Computed values

## RhCd8Sn7Sb8As8 (P1)
r2SCAN+rVV10 results
shear modulus of elasticity: 18 GPa
E-modulus: 49 GPa

## Sc2Pt3Si5 (Cmc21), (132) surface
DFT (r2SCAN) results
E_surf: 1.22 J/m²